First-principles data

AM05 gives Ag substituting for Rh in Heusler Rh2NiSn (1 of 16 replaced) (remark: doubtful: the average over energy may be far from the value at the Fermi level itself, and can even change the other way) a spin polarisation near the Fermi level of -36.27 %.
GGA-PBEsol gives Bi substituting for Zr (13-fold site) in N1 Zn1 Zr6 (P-1, triclinic) (1 of 18 replaced) a substitution energy of 0.2 eV.